Q: What does r2SCAN give for orthorhombic Ti3Bi (space group Cmcm)?
A: The magnetization M is 0.00 μ_B/atom.

Task: estimate the r2SCAN result for cubic La6Mg23Sb (space group Fm-3m).
Answer: magnetization M 0.00 μ_B/atom

Task: estimate the r2SCAN+U result for monoclinic CaV3O5 (space group P21/m).
Answer: magnetization M 0.00 μ_B/atom

Task: estimate the r2SCAN result for orthorhombic Sc3Mn4Ge4 (space group Immm).
Answer: magnetization M 0.00 μ_B/atom

Task: estimate the HSE06+D3 result for monoclinic Hg3TeSe2 (space group Cc).
Answer: magnetization M 0.00 μ_B/atom

Task: estimate the r2SCAN+rVV10 result for monoclinic HgWO4 (space group C2/c).
Answer: magnetization M 0.00 μ_B/atom

Task: estimate the r2SCAN+rVV10 result for C4O2N10 (space group P212121).
Answer: magnetization M 0.00 μ_B/atom

Q: What does r2SCAN+rVV10 give for AuCd3 (space group P-3c1)?
A: The magnetization M is 0.00 μ_B/atom.

Task: estimate the r2SCAN result for Lu7Nb8WC16 (space group P-1).
Answer: magnetization M 0.00 μ_B/atom

Q: What does HSE06 give for tetragonal CrTiSbO6 (space group P42nm)?
A: The magnetization M is 0.00 μ_B/atom.

Task: estimate the r2SCAN+U result for triclinic Li2CoW2O8 (space group P-1).
Answer: magnetization M 0.00 μ_B/atom

Task: estimate the r2SCAN+U result for orthorhombic TlFeO3 (space group Pnma).
Answer: magnetization M 0.00 μ_B/atom

Q: What does r2SCAN+rVV10 give for tetragonal Ba6Zn2Ga (space group I4/mmm) (remark: the magnetic order is undecided)?
A: The magnetization M is 0.02 μ_B/atom.

Q: What does B3LYP give for tetragonal Zn15Be16SnSe32 (space group I-4)?
A: The magnetization M is 0.00 μ_B/atom.

Q: What does r2SCAN give for triclinic Bi15Sc16OsO48 (space group P1) (remark: the magnetic order is undecided)?
A: The magnetization M is 0.01 μ_B/atom.

Task: estimate the r2SCAN result for tetragonal Rh2HfIn (space group I4/mmm).
Answer: magnetization M 0.00 μ_B/atom